DFT results

## amorphous InGaZnO4 generated with a cooling rate of 270 K/ps, O atom (bonded to 1 In, 1 Ga and 1 Zn at 1.91 to 2.04 Å), defect-free, quenched sample 3
r2SCAN with semicore states results
remark: such values missed their lab check; a learned potential made the glass
quadrupole coupling C_Q of ¹⁷O: 5.61 MHz